formula & space group & theory & PDOS(EF) of chromium 3d orbitals per eV per atom of Cr & PDOS(EF) of rhodium 4d orbitals per eV per atom of Rh & PDOS(EF) of platinum 5d orbitals per eV per atom of Pt \\
\hline
CrRh₂Pt₃ & Fddd, no. 70 & r²SCAN & 0.99 & 1.34 & 0.96 \\